## amorphous In-Zn oxide (In:Zn = 1:3), Zn atom (bonded to 5 O; to 4 O without the defect; 3.38 Å from the defect) at an O vacancy (charge +2; the missing O was bonded to 1 In and 3 Zn; nearest metals Zn at 2.0 Å, Zn at 2.3 Å, In at 2.6 Å, Zn at 2.7 Å and Zn at 3.3 Å)
HSE06 on r2SCAN geometries results
remark: such values missed their lab check; a learned potential made the glass
zinc-67 quadrupolar coupling C_Q: 19.0 MHz

## low-density amorphous InGaZnO4 (5.53 g/cm³), Zn atom (bonded to 4 O; 3.84 Å from the defect) at an O vacancy holding one H (charge +1; as H on metal; the missing O was bonded to 2 In and 1 Ga; nearest metals In at 2.1 Å, In at 2.2 Å, Ga at 2.9 Å, Zn at 3.8 Å and Zn at 4.1 Å)
LAK on r2SCAN geometries results
remark: such values missed their lab check; a learned potential made the glass
zinc-67 quadrupolar coupling C_Q: -8.5 MHz

## amorphous In-Ga-Zn-O (In:Ga:Zn = 3:1:2), Zn atom (bonded to 4 O; 2.48 Å from the defect) at interstitial H (charge -1; as H on metal; nearest metals In at 1.7 Å, Zn at 2.4 Å, Zn at 2.4 Å, Zn at 2.5 Å and In at 2.8 Å)
LAK on r2SCAN geometries results
remark: such values missed their lab check; a learned potential made the glass; usually not the lowest form at this charge
zinc-67 quadrupolar coupling C_Q: 22.1 MHz

## amorphous GaZnO_x (Ga/Zn = 1/2), Zn atom (bonded to 4 O; 2.50 Å from the defect) at interstitial H (charge +1; as a hydroxyl; nearest metals Ga at 2.4 Å, Zn at 2.5 Å, Zn at 2.5 Å, Zn at 2.6 Å and Zn at 2.8 Å)
HSE06 on r2SCAN geometries results
remark: such values missed their lab check; a learned potential made the glass; includes a lasting rearrangement of the glass
zinc-67 quadrupolar coupling C_Q: -5.2 MHz

## amorphous In-Ga-Zn-O (In:Ga:Zn = 1:3:2), Zn atom (bonded to 4 O; 3.35 Å from the defect) at interstitial H (charge -1; as a hydroxyl; nearest metals Zn at 2.6 Å, In at 2.6 Å, In at 2.7 Å, Ga at 3.0 Å and Ga at 3.1 Å)
HSE06 on r2SCAN geometries results
remark: such values missed their lab check; a learned potential made the glass; metals trap two of the electrons, and in HSE06 such forms are almost never as stable as charge +1
zinc-67 quadrupolar coupling C_Q: 25.5 MHz

## amorphous In-Ga-Zn-O (In:Ga:Zn = 1:3:6), Zn atom (bonded to 4 O; 3.42 Å from the defect) at an O vacancy holding one H (charge -1; as H on metal; the missing O was bonded to 2 Ga and 2 Zn; nearest metals Ga at 1.3 Å, Zn at 1.8 Å, Zn at 2.0 Å, Zn at 3.1 Å and Ga at 3.6 Å)
HSE06 on r2SCAN geometries results
remark: such values missed their lab check; a learned potential made the glass; metals trap two of the electrons, and in HSE06 such forms are almost never as stable as charge +1; includes a lasting rearrangement of the glass
zinc-67 quadrupolar coupling C_Q: 26.3 MHz

## amorphous In-Ga-Zn oxide (In:Ga:Zn = 5:1:6), Zn atom (bonded to 4 O; 2.88 Å from the defect) at an O vacancy holding two H (charge +2; as one H on metal and a hydroxyl; the missing O was bonded to 2 In and 1 Ga; nearest metals Ga at 1.7 Å, In at 2.1 Å, Zn at 3.2 Å, In at 3.3 Å and Zn at 3.4 Å)
LAK on r2SCAN geometries results
remark: such values missed their lab check; a learned potential made the glass
zinc-67 quadrupolar coupling C_Q: 11.5 MHz

## amorphous In-Ga-Zn oxide (In:Ga:Zn = 4:2:3), Zn atom (bonded to 4 O; to 5 O without the defect; 3.41 Å from the defect) at an O vacancy (charge +2; the missing O was bonded to 2 In and 1 Zn; nearest metals Zn at 2.0 Å, In at 2.4 Å, In at 2.6 Å, In at 3.1 Å and Zn at 3.1 Å)
DFT (r2SCAN) results
remark: such values missed their lab check; a learned potential made the glass
zinc-67 quadrupolar coupling C_Q: 19.0 MHz
electric field gradient asymmetry parameter: 0.80

## amorphous In-Ga-Zn-O (In:Ga:Zn = 1:1:2), Zn atom (bonded to 4 O at 1.93 to 2.11 Å) (the lower in coupling of 2 such), defect-free, melt-quenched sample 2
HSE06 on r2SCAN geometries results
remark: such values missed their lab check; a learned potential made the glass
zinc-67 quadrupolar coupling C_Q: -25.7 MHz

## amorphous InZnO_x (In/Zn = 1/5), Zn atom (bonded to 4 O at 1.92 to 2.13 Å) (the higher in coupling of 2 such), defect-free, melt-quenched sample 2
DFT (r2SCAN) results
remark: such values missed their lab check; a learned potential made the glass
zinc-67 quadrupolar coupling C_Q: 28.5 MHz
electric field gradient asymmetry parameter: 0.32

## amorphous In-Ga-Zn oxide (In:Ga:Zn = 5:1:3), Zn atom (bonded to 4 O at 1.94 to 2.06 Å), defect-free, quenched sample 4
r2SCAN with semicore states results
remark: such values missed their lab check; a learned potential made the glass
zinc-67 quadrupolar coupling C_Q: 22.2 MHz

## amorphous In-Ga-Zn-O (In:Ga:Zn = 2:1:1), Zn atom (neighbours O at 1.83, 1.87, 1.96 and 2.31 Å; nearest metal Zn at 2.80 Å; 2.4 Å from the defect) at interstitial H (charge +1; as a hydroxyl; nearest metals Zn at 2.4 Å, Ga at 2.5 Å, In at 2.7 Å, Zn at 2.8 Å and Ga at 3.1 Å)
HSE06 on r2SCAN geometries results
remark: such values missed their lab check; a learned potential made the glass; the sign means little, as η is near 1
zinc-67 quadrupolar coupling C_Q: 44.4 MHz
electric field gradient asymmetry parameter: 0.94

## amorphous In-Ga-Zn oxide (In:Ga:Zn = 1:4:1), Zn atom (with a share of the trapped electrons; neighbours O at 1.94, 1.97 and 2.19 Å; nearest metal Ga at 2.37 Å; 2.88 Å from the defect) at interstitial H (charge -1; as a hydroxyl; nearest metals Ga at 2.4 Å, Ga at 2.4 Å, Ga at 2.4 Å, Ga at 2.5 Å and Ga at 2.8 Å)
DFT (r2SCAN) results
remark: such values missed their lab check; a learned potential made the glass; it may ionize in a larger cell; metals trap two of the electrons, and in HSE06 such forms are almost never as stable as charge +1
zinc-67 quadrupolar coupling C_Q: 20.1 MHz
electric field gradient asymmetry parameter: 0.48

## amorphous In-Ga-Zn-O (In:Ga:Zn = 1:1:4), Zn atom (bonded to 4 O at 1.95 to 2.00 Å), defect-free, melt-quenched sample 3
LAK on r2SCAN geometries results
remark: such values missed their lab check; a learned potential made the glass
zinc-67 quadrupolar coupling C_Q: 12.5 MHz